DFT results

Si: the Si(001) surface with 2 F and 2 O added, structure 052af5 by PBEsol → ΔE vs. initial structure -1.74 eV